RhNiCu2 (I-4m2, no. 119), Co dopant on a Rh site (Co_{Rh}), 1 out of 8 by r2SCAN → lattice parameter a 3.660 Å, unit cell dimension c 7.073 Å, average nearest-neighbor distance at the 12-coordinate dopant site 2.530 Å, change in cell volume per atom -0.762 %